According to RPBE//r²SCAN+rVV10, the reaction HCl(g) → HCl(surface, split or whole) on HCl/Y₂O₃(111) (bixbyite phase, coverage 9.3 nm⁻², clean starting surface) (1.94 nm² cell) (remark: not checked against measurements; a rebuilt layer, which a real surface needn't reach) has a mean energy change of the reaction on going from 6.2 nm⁻² to this coverage of -0.27 eV.
At the optB88-vdW on rev-vdW-DF2 geometries level, an ordered monolayer of the alcohol C12H26O (R-OH → RO* + H*, R = dodecyl, H* on a surface anion) on bare tetragonal SrTiO3(001), SrO-ended (4.95 molecules per nm², 3 per cell) (remark: this kind of calculation missed its lab check; such changes were mostly too negative) shows a vacuum level shift ΔE_vac on coating, excluding band bending of 1.77 eV.
At the r2SCAN level, (111) cleavage through a layer of substitutional Te on Rh sites in Rh in Fm3̄m (4.0 Te per nm² or 1 per 4 primitive cells of the plane, neutral cell, cut between atomic planes 2.19 Å apart) shows a traction at a rigid opening displacement of 0.25 Å of 22.0 GPa, a traction at a rigid opening displacement of 0.45 Å of 25.6 GPa, a traction at a rigid opening displacement of 0.65 Å of 24.1 GPa, a traction at a rigid opening displacement of 0.9 Å of 19.7 GPa, a traction at a rigid opening displacement of 1.4 Å of 11.1 GPa and a traction at a rigid opening displacement of 2.2 Å of 3.60 GPa.
At the HSE06 ΔSCF on r²SCAN+rVV10 geometries level, a C atom (bonded to 3 H and Al; C-Al 1.95 Å) of intact adsorbed AlMe2Cl on bare, unpassivated (110) GaAs (coverage 0.74 per nm²) (remark: not checked against measurements) shows a C 1s binding energy shift relative to C bonded to 3 H and Al in gas-phase AlMe2Cl of -1.74 eV.
At the ωB97M-V//ωB97X-D3(BJ) level, the gas-phase formation of RhCl₄F₂ and HF from RhCl₃F₃ and HCl by protonolysis shows a quantum tunnelling correction factor at 100 °C from the Eckart model for the highest transition state of 1, a quantum tunnelling correction factor at 200 °C from the Eckart model for the highest transition state of 1, a quantum tunnelling correction factor at 300 °C from the Eckart model for the highest transition state of 1 and a quantum tunnelling correction factor at 400 °C from the Eckart model for the highest transition state of 1.
At the LAK on r²SCAN geometries level, a Zn atom (neighbours O at 2.02, 2.05, 2.06 and 2.06 Å; H at 1.74 Å; nearest metal In at 2.99 Å; 1.74 Å from the defect) at interstitial H (charge -1; as H on metal; nearest metals Zn at 1.7 Å, In at 1.8 Å, In at 2.8 Å, In at 2.8 Å and Ga at 3.4 Å) in amorphous In-Ga-Zn oxide (In:Ga:Zn = 3:1:2) (remark: such values missed their lab check; a learned potential made the glass; usually not the lowest form at this charge) shows a ⁶⁷Zn quadrupole coupling C_Q (eQV_zz/h) of 13.6 MHz and an EFG tensor asymmetry of 0.78.
At the rev-vdW-DF2 on r²SCAN+rVV10 geometries level, the reaction Mg-O + NH3 → Mg-NH2 + H-O of one molecule with one Mg-O bond in CaMgSi₂O₆ with an amorphous structure (at one 1.97 Å bond picked for a low product, with the attacked Mg bonded to 4 O, and the leaving O to 1 Si and 2 Mg at angles of 112° and 125° to the bond) (remark: barely checked against measurements; a learned potential made the glass; other bonds change too; probably about 0.2 eV too low, to judge by coupled cluster on molecules; the search is unsure in glasses with a metal; includes the molecule's move from another atom, where it may react more easily; the attacked bond doesn't fully break) shows an ETS − E(lowest state of the molecule beside the bond) of 1.46 eV.
According to r²SCAN on HSE06 geometries, a defect pair of Al on the Hf site and W on the Hf site (Al_Hf–W_Hf) in monoclinic HfO₂ (charge -1, spin 1, about C1 symmetry, nucleus: Hf with 7 O at 2.03 to 2.27 Å, 3.3 Å from the atom with the most spin) has an atomic spin population (Voronoi partitioning) of 0.004 electrons.
At the optB88-vdW//rev-vdW-DF2 level, the reaction O2* → 2 O* on Ru(10-15) precovered with 0.6 cymene per nm² (1.69 nm² cell, cymene: p-cymene) (remark: the same calculation in rev-vdW-DF2 missed its lab check on clean surfaces' barriers; the search may have missed a lower arrangement of the layer) shows a reverse barrier height, Eb,rev, from products at infinite separation on the surface of 3.59 eV.
At the transition-state theory on PBEsol with r²SCAN+rVV10's prefactor level, a single silver adatom at an A-type step, with its square microfacet, on Au(111) (remark: the same calculation in r2SCAN+rVV10 missed its lab check on barriers; the prefactor is assumed, and may be tenfold off) shows a per-path rate constant for interlayer exchange down the step at 25 °C of 1.3e+06 s⁻¹, a per-path rate constant for interlayer exchange down the step at 100 °C of 2.1e+07 s⁻¹, a per-path rate constant for interlayer exchange down the step at 250 °C of 4.8e+08 s⁻¹ and a per-path rate constant for interlayer exchange down the step at 400 °C of 2.8e+09 s⁻¹.
According to r²SCAN with semicore states, an O atom (bonded to 3 In and 1 Ga at 1.92 to 2.38 Å) in amorphous ternary oxide containing indium and gallium in a mole ratio of 1 to 2 (defect-free, quenched sample 3) (remark: such values missed their lab check; a learned potential made the glass) has a C_Q(¹⁷O) of -1.28 MHz.
According to PW6B95-D3(BJ)//ωB97X-D3(BJ), the reactant complex of the gas-phase ligand exchange Nb((CH3)3CN)(N(CH3)2)3 + AlH(CH3)2 → NbH((CH3)3CN)(N(CH3)2)2 + Al(N(CH3)2)(CH3)2 (singlet) (remark: not checked against measurements) has an enthalpy minus the summed enthalpies of the isolated reactants, all at 298 K of -147.5 kJ/mol.